DFT results

* 2-atom W nanocluster on NH$_{2}$- and H-functionalized Si(100)-(2×1) (one of each per dimer, all NH$_{2}$ along one edge of the row), lowest form found, including any reaction with the surface: GGA-PBEsol (remark: the same calculation in r2SCAN+rVV10 missed its lab check; may include a change of the surface itself; an atom lies within the surface; it reacts with the surface, and a lower structure may well be missing) E/atom above the bulk metal 2.70 eV, average binding energy per atom of the supported cluster, free-atom reference (positive = bound) 6.44 eV
* Ru_6 supported on α-cristobalite SiO$_{2}$(101) with Si-CH$_{3}$ groups at a coverage of 4.9 nm⁻², lowest form found, unreacted with the surface: rev-vdW-DF2 (remark: the same calculation in r2SCAN+rVV10 missed its lab check; the program warned about an electronic state) E/atom above the bulk metal 3.20 eV, average binding energy per atom of the supported cluster, free-atom reference (positive = bound) 3.96 eV
* 5-atom Pd cluster on the bare TiN(100) surface, lowest form found, unreacted with the surface: RPBE (remark: the same calculation in r2SCAN+rVV10 missed its lab check; this method wrongly makes the bulk metal magnetic) E/atom above the bulk metal 0.64 eV
* Cu2 cluster on freestanding monolayer MoS$_{2}$ with one in 16 top S atoms missing, lowest form found, unreacted with the surface: rev-vdW-DF2 (remark: the same calculation in r2SCAN+rVV10 missed its lab check; a much lower form may have been missed) E/atom above the bulk metal 1.21 eV, average binding energy per atom of the supported cluster, free-atom reference (positive = bound) 2.39 eV